SnZn2Sc2 (space group P4/mbm) by r2SCAN => a-axis length 6.802 Å, lattice parameter c 4.212 Å
Y2S2Te (space group Immm) by HSE06 => a-axis length 4.190 Å, cell length b 5.341 Å, lattice parameter c 13.49 Å, density ρ 4.066 g/cm³, ⟨d_NN⟩ 2.790 Å, average distance from S to its 4 nearest neighbors 2.722 Å